First-principles data

1. MgN4TiZnZr (P2/m): GGA-PBEsol (remark: doubtful) mean clamped-ion dielectric constant 11.14, static refractive index n(0) averaged over directions 3.338
2. ditin trioxide (P21/c): GGA-PBEsol mean clamped-ion dielectric constant 6.666, static refractive index n(0) averaged over directions 2.582
3. GaInMg3O6 (R3m): SOGGA mean clamped-ion dielectric constant 3.623, static refractive index n(0) averaged over directions 1.903, optical anisotropy Δn (ne − no) -0.057
4. HfNa2Rb2Te4 (C222): r2SCAN+D3(BJ) mean clamped-ion dielectric constant 3.956, static refractive index n(0) averaged over directions 1.989